Calculated properties

compound  space group  case  functional  remark  result
chalcopyrite CuGaTe2  I-42d  conduction-band electrons  HSE06 + SOC  -  thermoelectric power at 600 K and a carrier density of 1e+18 cm⁻³ -508 uV/K; thermoelectric power at 600 K and a carrier density of 1e+19 cm⁻³ -323 uV/K; thermoelectric power at 600 K and a carrier density of 1e+20 cm⁻³ -179 uV/K; thermoelectric power at 600 K and a carrier density of 1e+21 cm⁻³ -81 uV/K
CuIn5S8  C2  at 600 K  r²SCAN  -  median mean free path of heat-carrying phonons 45 nm; median speed of heat-carrying phonons 2.1 km s⁻¹; median lifetime of the phonons responsible for heat conduction 19 ps
PdSb2  Pa-3  -  r²SCAN + SOC  The undoped crystal's own electrons and holes change the coefficient by 10 μV/K or more up to 10²¹ per cm³ at 300 K, up to 10²¹ at 600 K and up to 10²¹ at 900 K, and the second set's often at heavier doping and lower temperature too. Those values hang on the overlap, and on giving electrons and holes the same relaxation time. HSE06 gives these bands no gap  undoped Seebeck coefficient at 300 K in the density-of-states scattering model 6 uV/K; undoped Seebeck coefficient at 600 K in the density-of-states scattering model 11 uV/K; undoped Seebeck coefficient at 900 K in the density-of-states scattering model 11 uV/K
NaMgAs  P4/nmm  -  HSE06 + SOC  -  undoped Seebeck coefficient at 900 K in the density-of-states scattering model -923 uV/K
Ba2Hf3S8  C2/m  at 300 K  r²SCAN+rVV10  -  cubic anharmonic force as a percentage of the harmonic force at classical thermal displacements 18; percentage contribution of four-phonon processes to the scattering of heat-carrying phonons 5; 100 × κC/(κP + κC) 5
Pt2Sc2O7  Fd-3m  -  r²SCAN  -  static dielectric constant ε0 17.7
AgCoPdO4  Imma  T = 300 K  r²SCAN+U  -  cubic anharmonic force as a percentage of the harmonic force at classical thermal displacements 14; percentage contribution of four-phonon processes to the scattering of heat-carrying phonons 9; 100 × κC/(κP + κC) 3
KTlHgSnTe4  I222  T = 300 K  r²SCAN+rVV10  -  phonon thermal conductivity along the a axis 0.48 W/(m K); lattice thermal conductivity along the b axis 0.32 W/(m K); lattice thermal conductivity along the c axis 0.30 W/(m K)
K2PbO3  P63/mcm  T = 300 K  r²SCAN  -  lattice contribution to the thermal conductivity 3.6 W/(m K); lattice thermal conductivity without isotope scattering 3.6 W/(m K); κph with boundary scattering for 100 nm grains 2.6 W/(m K); thermal diffusivity α (lattice only) 1.6 mm²/s; CV 2.24 MJ/(m³ K); Cv-weighted anharmonic phonon linewidth as % of frequency 2.6
Lu2Ti4O11  C2/c  -  r²SCAN  -  E_form -3.51 eV atom⁻¹
TaRuP  Pnma  -  r²SCAN + SOC  The undoped crystal's own electrons and holes change the coefficient by 10 μV/K or more up to 10²¹ per cm³ at 300 K, up to 10²¹ at 600 K and up to 10²¹ at 900 K, and the second set's often at heavier doping and lower temperature too. Those values, of which some even have their sign reversed, hang on the overlap, and on giving electrons and holes the same relaxation time. r2SCAN can close a real gap. HSE06 gives these bands no gap  intrinsic conductivity normalised by the relaxation time τ at 300 K 77 ×10¹⁸ per Ω m s; intrinsic conductivity normalised by the relaxation time τ at 600 K 77 ×10¹⁸ per Ω m s; intrinsic conductivity normalised by the relaxation time τ at 900 K 79 ×10¹⁸ per Ω m s
Li4SrBi2  R-3m  at 300 K  r²SCAN  -  phonon frequency below which 50% of the heat is carried for a grain size of 100 nm 45 cm^-1; phonon frequency below which 90% of the heat is carried for a grain size of 100 nm 78 cm^-1